Simulation summary

- purple plague (AuAl$_2$) in Fm-3m, #225, Ag incorporated on the Al sublattice, 1 in 32: PET-OMat-S (machine-learned potential) substitution energy 0.80 eV
- Ag2SeO4 in Fddd, (001) surface, 9.4 Å film: HISS calculated direct gap E$_g$,dir 3.541 eV
- Zr2N in P-3m1: WC density of electronic states g(E) within roughly 0.2 eV on either side of the Fermi level 1.021 states/eV per atom, ⟨v$_F$⟩ 2.533 10⁵ m/s
- CoPd$_2$Ge$_5$Sb$_3$ in P1, #1: r²SCAN mass per unit volume 7.534 g/cc, average distance from each atom to its closest neighbor 2.471 Å, a-axis length 5.107 Å, lattice constant b 6.289 Å, lattice constant c 7.498 Å, average distance from Sb to the nearest atom 2.457 Å
- Ba$_3$Au$_3$In$_6$SiGe$_2$ in Fmm2, #42: SOGGA (remark: doubtful: it includes the strain energy of another functional's geometry) formation energy per atom -0.52 eV atom⁻¹
- Mg$_5$LaAg$_4$ in P4/mmm, #123, neutral La-site vacancy, 40-atom cell: r²SCAN average displacement of first-nearest-neighbor atoms away from the defect site 0.005 Å, max. displacement of host atoms 0.236 Å
- La2AuAl6Ge4 in R-3m, (10-11) surface, 7.3 Å film: r²SCAN average distance from each atom to its closest neighbor 2.579 Å, slab thickness d between the centres of the outermost atoms 6.476 Å, shortest interatomic distance 2.434 Å
- Mg$_2$CrRh$_5$B$_2$ in P4/mbm, #127, C incorporated on the B sublattice, 1 in 8: MACE-MPA-0 (machine-learned potential) (remark: not the ground state) substitution energy 1.83 eV
- Rh$_2$Pt (001) in I4/mmm, #139, 11.5 Å film: r²SCAN average distance from each atom to its closest neighbor 2.685 Å, slab thickness d between the centres of the outermost atoms 9.565 Å, shortest interatomic distance 2.669 Å
- EuH2C2O6 in Amm2: r²SCAN maximum site-projected spin moment 5.902 Bohr magnetons
- CaRh$_2$Si$_2$ (100) in I4/mmm, #139, 6.1 Å film: HSE (remark: doubtful: it includes the strain energy of another functional's geometry) γ$_{surf}$ 1.78 J/m2
- BaCuO$_2$ in P3$_1$21, #152: vdW-DF-cx density of electronic states g(E) within roughly 0.4 eV on either side of the Fermi level 0.566 states/eV per atom
- MgFe$_2$ in Fd-3m, #227, Cu incorporated on the Mg sublattice, 1 in 8: HSE (remark: doubtful: it includes the strain energy of another functional's geometry) substitution energy 0.19 eV
- Zn$_2$AlInN$_2$O$_2$ in Pc, #7: N12-SX optical transition energy (median) 9.059 eV
- MnPdO$_4$ in C2/m, #12: PBEsol+DMFT (remark: not the ground state) maximum long-time d-shell magnetic moment in the paramagnetic phase 2.945 Bohr magnetons, instantaneous d-shell moment (maximum over sites) 3.147 Bohr magnetons
- TaNi$_3$, (0001)-oriented slab, about 13 Å thick, with Co for the outermost Ni: HSE calculated electronic band gap 0.00 eV